Simulation summary

We ran r2SCAN meta-GGA on Sc2ZrTiP4 (space group P2/m) and found that its elastic constant (C44) is 98.8 GPa, its elastic constant (C55) is 98.0 GPa, its elastic constant (C66) is 78.6 GPa, its elastic constant (C15) is -29.0 GPa, its elastic constant (C25) is 29.3 GPa and its elastic constant (C35) is -0.1 GPa. When ZnNi₉O₁₀ (space group P1̄, triclinic) is calculated with r2SCAN+U, the electrons per atom (filled shells, Zn 3d) is 9.9, the band centre from the valence band top (filled shells, Zn 3d) is -4.83 eV, the electrons per atom (filled shells, Ni 3d) is 8.2, the band centre from the valence band top (filled shells, Ni 3d) is -2.79 eV, the electrons per atom (filled shells, O 2p) is 5.3 and the band centre from the valence band top (filled shells, O 2p) is -3.33 eV.